Computed values

r²SCAN predicts that monoclinic PtPdMg<sub>2</sub>H<sub>8</sub> (C2/m) has a Mg-site bond length averaged over the 12 nearest neighbours of 2.457 Å.